Simulation summary

[r2SCAN+U] RbUCl4 (C2/c): effective density of states in the valence band at room temperature = 7.4e+19 cm^-3, separation of the two highest valence bands in the VBM spin channel = 0.07 eV, splitting between the highest spin-up and highest spin-down valence states = 2.26 eV
[r2SCAN+rVV10] trigonal RbKPuCl6 (No. 163): effective density of states in the valence band at room temperature = 3.9e+20 cm^-3, separation of the two highest valence bands in the VBM spin channel = 0.00 eV, splitting between the highest spin-up and highest spin-down valence states = 0.71 eV
[DFT-r2SCAN] monoclinic Ba10CuZn4W5O30 (No. 12): effective density of states in the valence band at room temperature = 5e+20 cm^-3, separation of the two highest valence bands in the VBM spin channel = 0.70 eV, splitting between the highest spin-up and highest spin-down valence states = 0.46 eV
[DFT-r2SCAN] trigonal NiMnSe2 (No. 164): effective density of states in the valence band at room temperature = 1.4e+19 cm^-3, separation of the two highest valence bands in the VBM spin channel = 0.00 eV, splitting between the highest spin-up and highest spin-down valence states = 0.24 eV